DFT results

At the transition-state theory on rev-vdW-DF2//r2SCAN+rVV10 level, the reaction HfCpCl3 → HfCl3* + C5H5* (HfCpCl3 = trichloro(cyclopentadienyl)hafnium) on clean Cu(111) (supercell area 0.88 nm², p_gas = 10 Pa) (remark: this method missed its lab check on sticking probabilities; with estimated vibrations) shows a log10[k(250 °C)/s⁻¹] for the adsorbed precursor state reacting of 3.3.
According to RPBE//rev-vdW-DF2, the reaction Mo(NH2)Cl5* → Mo(NH)Cl5* + H* on Mo/N-terminated β-Mo2N(001) has an activation energy (E_a) relative to the adsorbed reactant state of 1.66 eV.
According to r2SCAN with HSE06 band edges + a polaron self-interaction correction, a fluorine-on-oxygen substitution (F_{O}) in ceria (cerium dioxide) (Fm3̄m, cubic) (remark: r2SCAN misplaces the host's 4f levels; the host's gap may be too narrow; this method missed its lab check) has a trap level E_t − E_v (1+/0) of 3.17 eV and a donor ionization energy (1+/0) of 0.45 eV.
According to PBE0-D3(BJ)//ωB97X-D3(BJ), gas-phase ZnCl⁺ production via e⁻ + ZnCl(OAc) → ZnCl⁺ + OAc + 2e⁻ (remark: not checked against measurements) has a reaction threshold energy from thermochemistry at 0 K of 13.10 eV.
According to TASK on r2SCAN geometries, InAs (F-43m) with C on 3.12% of the As sites (5.6×10²⁰ cm⁻³) (periodic array of neutral dopants, at the undoped r2SCAN+rVV10 lattice, no spin-orbit coupling) (remark: not checked against measurements) has a penetration of the Fermi level into the valence band of 0.178 eV and a Fermi level position below the conduction band minimum of 0.741 eV.
At the r2SCAN on HSE06 geometries level, a niobium-on-silicon substitution (Nb_{Si}) in alpha-quartz silica (P3₂21, trigonal) (charge 0, spin 1/2, about C2 symmetry, nucleus: O with 2 Si at 1.61 Å, 4.26 Å from the atom with the most spin, mean of 2 alike) (remark: in a test radical the isotropic part was over 25% off the all-electron value) shows an isotropic ¹⁷O HFCC of -0.93 MHz and an electron–nuclear dipolar coupling constant T for ¹⁷O (A∥ = A_iso + 2T) of -0.17 MHz.
At the a collision-limit estimate on ωB97M-V//PBE0-D3(BJ) level, the gas-phase reaction Mo(OEt)4 → Mo(OEt)3 + OEt (remark: not checked against measurements) shows a log10 k_∞ (s⁻¹), upper bound, 200 °C of -14.3, a log10 k_∞ (s⁻¹), upper bound, 300 °C of -8.4 and a log10 k_∞ (s⁻¹), upper bound, 400 °C of -4.2.
At the r2SCAN level, an O atom (bonded to 2 In and 1 Ga; 2.55 Å from the defect) at an O vacancy holding one H (charge +1; as H on metal; the missing O was bonded to 2 In and 1 Ga; nearest metals Ga at 1.7 Å, In at 2.1 Å, Zn at 3.3 Å, In at 3.4 Å and In at 3.6 Å) in underdense amorphous InGaZnO₄ of density 4.75 g/cm³ (remark: such values missed their lab check; a learned potential made the glass; includes a lasting rearrangement of the glass) shows a ¹⁷O C_Q of 6.16 MHz and an asymmetry parameter η of the electric field gradient tensor of 0.04.
At the r2SCAN-D4//ωB97X-D3(BJ) level, the gas-phase dissociation Si(allyl)F3 → Si(allyl)F2 + F (remark: not checked against measurements) shows a bond dissociation energy D_0 of 6.55 eV.
According to r2SCAN ΔSCF, a tin–aluminum defect pair (Sn_{Hf}–Al_{Hf}) in baddeleyite-type hafnia (charge -3, atom: Al with 6 O at 1.84 to 2.17 Å, part of the defect) (remark: such values missed their lab check, which had only other elements) has a ΔE_B(Al 2p) relative to Al_Hf (q = -1) of -0.65 eV, an initial-state contribution to the Al 2p core-level shift relative to substitutional Al on the Hf site in charge state -1 of -0.63 eV and a final-state component of the Al 2p CLS (vs. Al_Hf with q = -1) of -0.02 eV.
At the r2SCAN+rVV10 level, an S atom (in SH; bonded to H, and to 2 Zr of the surface; accepting an H bond from O) of reacted H2S (split into SH (on Zr) and H (on O)) on hydroxylated monoclinic ZrO₂(1̄11) surface (4.5 bridging OH/nm²) (surface coverage 0.75 nm⁻²) (remark: other products may be lower) shows a length of the S–H bond of 1.34 angstrom, a shortest S–Zr_surf bond distance of 2.78 angstrom, a longest adsorbate–surface S–Zr bond of 3.00 angstrom, a H···acceptor distance of the hydrogen bond accepted from O of 2.39 angstrom and a perpendicular height above the outermost heavy atom of the adsorbate-free substrate of 0.7 angstrom.
At the CCSD(T)//ωB97X-D3(BJ) level, dissociative electron attachment to gas-phase CHFClI yielding CHFI⁻ + Cl (remark: not checked against measurements) shows a reaction threshold energy from thermochemistry at 0 K of 1.81 eV.
At the optB88-vdW//r2SCAN+rVV10 level, the reaction [C5H4N]* + Ru(dmbd)(CO)3 → [C5H4N]Ru(dmbd)(CO)2* + CO (Ru(dmbd)(CO)3 = tricarbonyl(2,3-dimethylbutadiene)ruthenium) at a full inhibitor layer of pyridine (bound by pyridine → C5H4N* + ½ H2; 4.5 per nm²) on clean TiN (100) facet (1.78 nm² supercell) (remark: not checked against measurements; a structure isn't fully relaxed; from a constrained structure, not a true saddle) shows a transition-state energy referenced to the reactants at infinite separation of 5.61 eV.
According to r2SCAN+rVV10, wurtzite Ga0.75Sc0.25N with Gd on 16.7% of the cation sites (stress-free, one quasi-random Ga28Sc12Gd8N48 cell) (remark: not checked against measurements) has a unit-cell edge length a of 3.395 angstrom and a lattice parameter c of 5.228 angstrom.
According to ωB97X-D3(BJ), gaseous Ir(OMe)2⁻ (triplet, anion of: dimethoxoiridium) has a zero point energy (ZPE) of 2.214 eV.
According to ωB97M-V//ωB97X-D3(BJ), the gas-phase dissociation CFBrI2⁺ (rearranged) → CFI2⁺ + Br (remark: not checked against measurements) has a dissociation energy at 0 K of 0.77 eV.
At the HSE06 (partly with r2SCAN force constants) + T-matrix and Boltzmann transport level, the fluorine interstitial (Fᵢ) in zinc-blende boron nitride (q = -1, defect density 1×10²⁰ cm⁻³, RTA at 300 K, without phonon-carrier scattering) (remark: the same calculation in r2SCAN missed its lab check on dopants that give free carriers; the defect's scattering is probably a little low) shows a frequency at which the cumulative κ_L reaches 50% of its total of 5.5 THz and a MFP at the 50% point of the phonon thermal conductivity accumulation function of 590 nm.
At the PBEsol + Boltzmann transport with a constant relaxation time level, Co₆Ge₆Mg (P6/mmm, hexagonal) (structure optimized with r2SCAN) (remark: the same calculation in r2SCAN missed its lab check on Hall coefficients for a constant mean free path; so anisotropic that a polycrystal's value can lie far from the mean) shows a weak-field ordinary Hall coefficient at 295 K with the magnetic field along the a axis of 0.903 ×10⁻¹⁰ m³/C, a normal Hall coefficient at 295 K in a weak magnetic field parallel to c (negative for n-type conduction) of -12.2 ×10⁻¹⁰ m³/C and a directionally averaged low-field Hall coefficient R_0 at T = 295 K of -3.46 ×10⁻¹⁰ m³/C.
According to r2SCAN, vacancy-compensated Ba-doped HfO₂ in the antipolar Pbca structure, 3.12% Ba on cation sites, 1.56% V_O on O sites (in-plane cell vectors of the polar phase's (001) plane scaled by -2% biaxial strain, own orientation of lowest energy, one special quasi-random Hf₃₁BaO₆₃ cell) (remark: not checked against measurements) has a ΔE vs. polar Pca21 film of -46.1 meV per formula unit.
According to HISS, Tc on the Ga site in GaN (N↑ − N↓ equivalent to 1 μB at q = +1 and 0 μB at q = 0) (remark: such values missed their lab check) has a vertical luminescence energy for conduction-band electron capture, initial defect charge +1 of 0.91 eV, a vertical optical ionization energy, electron to the conduction band, initial charge state 0 of 2.04 eV, a vertical emission energy for radiative capture of a hole by the defect in charge state 0 of 2.02 eV and a vertical photoionization energy for hole emission from charge state +1 of 3.15 eV.
According to optB88-vdW on rev-vdW-DF2 geometries, an ordered monolayer of the amine C12H27N (R-NH2 → RNH2*, R = dodecyl) on pristine α-Al₂O₃(0001) (molecules packed at 5.11 per nm², 1 to a cell) (remark: this kind of calculation missed its lab check; such changes were mostly too negative) has a surface-dipole contribution to the work function change on coating (vacuum-level step, no band bending) of -3.71 eV.
At the ωB97M-V/SMD//B3LYP-D4 level, the first intermediate in the aqueous cleavage of the Si-O bond of Si(NH2)3-OSiH3 (a cluster model of silicon oxynitride) by water (3 further explicit waters, in pure water, associative path; at this point: adduct) shows a Si-O Wiberg bond order (bond to the leaving group) of 0.61, a partial charge on the central Si from IAO population analysis of 1.77 e and an IAO atomic charge on the departing O atom of -1.03 e.
At the RPBE level, Re at the Σ17 (530)[001] STGB in bcc Mo (0.87 nm² per solute atom) (remark: the same calculation in r2SCAN missed its lab check) shows a min E_seg vs. substitutional solute in bulk Mo (E_seg < 0: segregation favored) of -0.31 eV.
According to HSE06, monoclinic HfO₂ (space group P21/c) with zirconium at a cation fraction of 25% filling one adjacent cation plane after another, the planes being normal to the polar phase's a axis (σ = 0, Hf₂₄Zr₈O₆₄ supercell) (remark: not checked against measurements) has a direction-averaged optical permittivity of 4.33.